Computed values

r2SCAN+rVV10 run on CsZnUSe3 (Cmcm) finished: maximum sphere-projected spin moment = 2.68 μB, min E(other magnetic orders) − min E(altermagnetic orders) = -15 meV per magnetic atom
r2SCAN+rVV10 run on TaPdTe5 (Cmcm) finished: average imaginary part of the interband relative permittivity (800–2500 nm) = 23
r2SCAN+U run on FeAlF6 (R-3) finished: elastic constant C11 = 88.6 GPa, elastic constant C12 = -31.9 GPa, elastic constant C13 = 30.8 GPa, elastic constant C33 = 140 GPa, elastic constant C44 = 71.4 GPa, elastic constant C14 = -31.3 GPa
r2SCAN+rVV10 shifted to the HSE06 gap run on La2NTe (Cccm) finished: refractive index extrapolated to infinite wavelength = 3.23, electronic dielectric constant = 10.5, RI at 589 nm = 3.11, Δn (long-wavelength limit) = 0.019, Δn at 589 nm = 0.069, optical absorption edge at 1 μm⁻¹ (direct transitions only) = 0.70 eV
r2SCAN+rVV10 run on CeAgIBr4 (C2/m) finished: minimum cerium–bromine bond distance d_min = 2.70 Å, minimum silver–bromine bond distance d_min = 2.73 Å, minimum cerium–iodine bond distance d_min = 3.10 Å
r2SCAN+rVV10 run on Al(HPO4)(H2PO4)·4H2O (P2_1) finished: n(O 2p) per atom summed over filled states = 5.0, occupied O 2p band center relative to the valence band maximum = -3.11 eV
DFT (r2SCAN) run on LaMoB3 (P2_1/m) finished: elastic constant C46 = -1.0 GPa
r2SCAN+rVV10 run on Cs3RbW2S8 (P-3m1) finished: energy above the hull (EAH) = 64 meV/atom, cohesive energy per atom = 4.33 eV/atom, density ρ = 3.83 g/cc, ΔHf (incl. SOC) = -1.135 eV/atom
DFT (r2SCAN) run on VMo5Al2 (P-4m2) finished: absolute value of the nuclear quadrupole coupling constant of aluminum = 1.01 MHz, max. NQR freq. (Al) = 0.276 MHz
r2SCAN+rVV10 run on KAgBiCl6 (C2) finished: n(K 3p) per atom summed over filled states = 6.0, occupied K 3p band center relative to the valence band maximum = -11.69 eV, n(Ag 4d) per atom summed over filled states = 9.5, occupied Ag 4d band center relative to the valence band maximum = -3.01 eV, n(Bi 6s) per atom summed over filled states = 2.0, occupied Bi 6s band center relative to the valence band maximum = -8.86 eV
r2SCAN+rVV10 run on KBiCu2Cl6 (R-3) finished: electron density-of-states effective mass = 1.1 m0, Nc at 300 K = 2.8e+19 per cm³, ΔE to next CB = 0.62 eV, valence-band hole effective mass = 19 m0, density of states effective mass of holes = 25 m0, valence-band effective DOS at 300 K = 3.2e+21 per cm³
DFT (r2SCAN) run on CaAgSn2 (I4/mmm) (remark: metallic, and in good metals electrons carry most of the heat) finished: K/G = 2.26, longitudinal sound velocity = 3.58 km/s, transverse speed of sound = 1.89 km/s, mean sound velocity vm = 2.11 km/s, Debye temp. = 217 K, glass limit of κ_lat = 0.49 W/(m·K)
DFT (r2SCAN) run on CaPt3As (I4mm) finished: modulus of elasticity in shear = 46.3 GPa, modulus of elasticity in tension = 126 GPa, Poisson ratio = 0.36, density ρ = 12.6 g/cc, hydrostatic bulk modulus = 145 GPa, universal elastic anisotropy index = 0.26
DFT (r2SCAN) run on ZrCu2As2 (P-3m1) finished: modulus of elasticity in shear = 43.3 GPa, modulus of elasticity in tension = 116 GPa, Poisson ratio = 0.34, density ρ = 7.14 g/cc, hydrostatic bulk modulus = 119 GPa, universal elastic anisotropy index = 1.3
r2SCAN shifted to the HSE06 gap run on Na3H2I (Immm) finished: optical absorption edge at 1 μm⁻¹ (direct transitions only) = 5.05 eV, calculated absorption onset relative to the band gap = 0.43 eV, optical absorption edge at 10 μm⁻¹ (direct transitions only) = 5.41 eV, direct absorption coefficient at 589 nm = 0.00 per μm, theoretical maximum power conversion efficiency of a 0.5 μm thick solar cell from direct absorption = 0.0 %
DFT (r2SCAN) run on Rh5IrPd2 (I4/mmm) finished: partial DOS of Rh 4d states at EF per eV and Rh atom = 1.23, partial DOS of Ir 5d states at EF per eV and Ir atom = 1.25, partial DOS of Pd 4d states at EF per eV and Pd atom = 1.19
DFT (r2SCAN) run on strontium digallide (Imma) finished: absolute value of the nuclear quadrupole coupling constant of gallium = 5.22 MHz, max. NQR freq. (Ga) = 2.63 MHz
DFT (r2SCAN) run on MgHfBi (P4/nmm) finished: density of states at the Fermi level with spin-orbit coupling = 0.28 per eV per atom
DFT (r2SCAN) run on Fe7Co (P2/m) finished: magnetic moment = 2.5 Bohr magnetons per atom
DFT (r2SCAN) run on Y2Ni2Zn15 (R-3m) finished: width of the energy range where the principal components of Re ε differ in sign = 0.00 eV, average imaginary part of the interband relative permittivity (800–2500 nm) = 52
r2SCAN+rVV10 shifted to the HSE06 gap run on BaEr2Se4 (Pnma) (remark: 4f levels left out) finished: calculated absorption onset relative to the band gap = 0.84 eV, optical absorption edge at 10 μm⁻¹ (direct transitions only) = 3.57 eV, direct absorption coefficient at 589 nm = 0.00 per μm, theoretical maximum power conversion efficiency of a 0.5 μm thick solar cell from direct absorption = 5.7 %
r2SCAN+U run on Li5CrBr4Cl4 (Cmmm) finished: hole effective mass along a = 0.85 m0, hole mass parallel to the c-axis = 0.89 m0
r2SCAN+U run on Li5UO5 (C2/m) finished: b-axis electron effective mass = 2.0 m0, electron effective mass me* at 6° from a = 14 m0, effective mass of electrons at an angle of 6° to the normal of the ab plane = 22 m0
DFT (r2SCAN) run on BaMg10Au2 (Fmmm) finished: R at λ = 450 nm = 74 %, R at λ = 550 nm = 77 %, R at λ = 633 nm = 78 %, R at λ = 650 nm = 78 %
DFT (r2SCAN) run on TiMn3Ga2C2 (P3m1) finished: bulk modulus B0 = 160 GPa
DFT (r2SCAN) run on BaSrCu2Sn4 (Amm2) finished: n(Ba 5p) per atom summed over filled states = 6.0, occupied Ba 5p band center relative to the Fermi level = -13.59 eV, n(Cu 3d) per atom summed over filled states = 9.8, occupied Cu 3d band center relative to the Fermi level = -3.17 eV, n(Sn 5s) per atom summed over filled states = 1.6, occupied Sn 5s band center relative to the Fermi level = -7.30 eV
DFT (r2SCAN) run on HfTi2AlC (P4/mmm) finished: calculated SOC-corrected band gap = 0.00 eV
r2SCAN+U run on BaMgNiF6 (P-31c) finished: bulk modulus B0 = 69 GPa
DFT (r2SCAN) run on YAg3F7 (Cm) finished: Drude plasma frequency = 0.42 eV, rms band velocity at the Fermi level = 0.54 ×10⁵ m/s, ρλ = 164 ×10⁻¹⁶ Ω m², minimum plasma frequency = 0.22 eV, maximum Drude plasma frequency = 0.57 eV, product of resistivity and electron mean free path along the most favourable axis = 102 ×10⁻¹⁶ Ω m²
r2SCAN+rVV10 run on Fr5CuSb2 (R-3m) finished: average Bader volume of Fr = 44.5 Å3, average Bader volume of Cu = 25.9 Å3, average Bader volume of Sb = 57.7 Å3
DFT (r2SCAN) run on Y2ScCu4Ge2Si2 (Immm) finished: elastic constant C11 = 229 GPa, elastic constant C12 = 75.6 GPa, elastic constant C13 = 55.0 GPa, elastic constant C22 = 202 GPa, elastic constant C23 = 58.1 GPa, elastic constant C33 = 220 GPa
DFT (r2SCAN) run on Mg3MnIr2 (Fd-3m) finished: heat of formation = -0.4 eV/atom